First-principles data

| formula | system | functional | remark | result |
|---|---|---|---|---|
| Zn-O bond cleavage in Zn(OH)(H2O)2-OZn(OH)(H2O)2 (a cluster model for In, Ga, Zn or Sn oxides such as IGZO or ITO) by H2PO4⁻ in aqueous solution | microsolvated by 3 extra waters, 1 mol/L etchant, metal binds the entering ligand first | r²SCAN-D4/SMD//B3LYP-D4 | this method missed its lab check; the change with temperature is unreliable; the metal has fewer neighbors than in many solids, so may react far more easily than its film; the metal may hold too few waters; ωB97M-V's barriers on metals are below measured ones; forms with a further bridge, which can be much lower, were left out | log10 of the Eyring rate per bond in s⁻¹ (80 °C, 1 mol/L of etchant) 9.0; log10 of the Eyring rate per bond in s⁻¹ (160 °C, 1 mol/L of etchant) 9.7 |
| aqueous oxidation of the Si-Si bond of SiH(OSiH3)(SiH3)-SiH3 (a cluster model of silicon's native oxide) by peracetic acid | 3 additional explicit water molecules, 1 M etchant, stepwise oxidation | r²SCAN-D4/SMD//B3LYP-D4 | this method missed its lab check; the change with temperature is unreliable | log10 of the Eyring rate per bond in s⁻¹ (80 °C, 1 mol/L of etchant) 3.2 |
| aqueous cleavage of the Hf-O bond of Hf(OH)3-OZr(OH)3 (a cluster model of doped or mixed HfO2) by HF with H3O⁺ | with 3 extra waters treated explicitly, 1 mol L⁻¹ preassembled etchant, metal first coordinates the incoming group | LC-ωPBE-D3(BJ)/SMD//B3LYP-D4 | this method missed its lab check; the change with temperature is unreliable; another path, with a much lower barrier, may be taken instead; the metal has fewer neighbors than in many solids, so may react far more easily than its film; the metal may hold too few waters; ωB97M-V's barriers on metals are below measured ones; forms with a further bridge, which can be much lower, were left out | log10 of the Eyring rate per bond in s⁻¹ (80 °C, 1 mol/L of preassociated etchant) 1.9 |
| HF2⁻-mediated Si–O bond scission in the SiO2 model cluster Si(OH)2F-OSi(OH)3 in water | plus 3 explicit H2O, etchant conc. 1 M, proceeding associatively | ωB97M-V/C-PCM//B3LYP-D4 | this method missed its lab check; the change with temperature is unreliable | log10 of the Eyring rate per bond in s⁻¹ (80 °C, 1 mol/L of etchant) 6.7 |
| the aqueous cleavage of the Zr-N bond of Zr(OH)3-NH2 (a cluster model of the oxidised surface of a nitride of Zr) by acid hydrolysis with H3O⁺ | 3 further explicit waters, etchant at 1 mol/L, hydrolysis | LC-ωPBE-D3(BJ)/SMD//B3LYP-D4 | this method missed its lab check; the change with temperature is unreliable; the metal has fewer neighbors than in many solids, so may react far more easily than its film; the metal may hold too few waters; ωB97M-V's barriers on metals are below measured ones | log10 of the Eyring rate per bond in s⁻¹ (80 °C, 1 mol/L of etchant) 4.7; log10 of the Eyring rate per bond in s⁻¹ (160 °C, 1 mol/L of etchant) 6.2 |
| NH3-assisted Si-O hydrolysis step in aqueous etching of SiO2 (modeled by the Si(OSiH3)(OH)2-OSiH3 cluster) | plus 3 explicit H2O, etchant conc. 1 M, proceeding associatively | ωB97M-V/C-PCM//B3LYP-D4 | this method missed its lab check; the change with temperature is unreliable | log10 of the Eyring rate per bond in s⁻¹ (80 °C, 1 mol/L of etchant) 0.6 |
| breaking of the Si-O bond in a cluster model of SiO2, Si(OSiH3)F2-OSiH3, on reaction with HF in the aqueous phase | plus 2 explicit H2O, etchant conc. 1 M, proceeding associatively | DLPNO-CCSD(T)/CBS//B3LYP-D4 plus ωB97M-V/SMD solvation | this method missed its lab check; the change with temperature is unreliable; rough, as its top isn't a saddle | log10 of the Eyring rate per bond in s⁻¹ (80 °C, 1 mol/L of etchant) 3.1 |
| the aqueous cleavage of the B-N bond of B(OH)2-NHB(NH2)2 (a cluster model of boron nitride) by OH⁻ | 3 further explicit waters, etchant at 1 mol/L, associative path | PBE0-D3(BJ)/SMD//B3LYP-D4 | this method missed its lab check; the change with temperature is unreliable | log10 of the Eyring rate per bond in s⁻¹ (80 °C, 1 mol/L of etchant) 1.8 |
| breaking of the Ge-Si bond in a cluster model of SiGe, GeH(GeH3)2-SiH3, on reaction with HF in the aqueous phase | 3 additional explicit water molecules, 1 M etchant, direct pathway without adduct formation | ωB97M-V/C-PCM//B3LYP-D4 | this method missed its lab check; the change with temperature is unreliable; ωB97M-V's barriers for Ge and SiGe are far above those from measured etch rates | log10 of the Eyring rate per bond in s⁻¹ (80 °C, 1 mol/L of etchant) -21.6 |
| aqueous etching reaction in which HF acts with H3PO4 to split the Si–N bond of Si(NH2)2F-NHSiH3 (a model cluster for Si3N4) | 3 extra explicit H2O, [preassociated etchant] = 1 M, associative mechanism | LC-ωPBE-D3(BJ)/SMD//B3LYP-D4 | this method missed its lab check; the change with temperature is unreliable; probably overstates the barrier, as another protonated group would leave first; ωB97M-V's Si-N barriers are far below those from measured etch rates | log10 of the Eyring rate per bond in s⁻¹ (80 °C, 1 mol/L of preassociated etchant) 6.3; log10 of the Eyring rate per bond in s⁻¹ (160 °C, 1 mol/L of preassociated etchant) 7.7 |
| aqueous reaction SiF3-OSi(NH2)3 + H2O (Si-O bond cleavage, silicon oxynitride cluster model) | associative mechanism, in pure water, 3 extra water molecules treated explicitly | r²SCAN-D4/SMD//B3LYP-D4 | this method missed its lab check; the change with temperature is unreliable; a lower path may exist | log10 of the Eyring rate per bond in s⁻¹ (80 °C, in pure water) 5.1; log10 of the Eyring rate per bond in s⁻¹ (160 °C, in pure water) 6.6 |
| Si–O bond cleavage by H2SO4 in the low-k organosilicate cluster model Si(CH3)3-OSiH3 in aqueous solution | extra explicit H2O: 3, etchant: 1 mol/L, preassociated, pathway: direct, no adduct | r²SCAN-D4/SMD//B3LYP-D4 | this method missed its lab check; the change with temperature is unreliable | log10 of the Eyring rate per bond in s⁻¹ (80 °C, 1 mol/L of preassociated etchant) -3.3; log10 of the Eyring rate per bond in s⁻¹ (160 °C, 1 mol/L of preassociated etchant) -1.8 |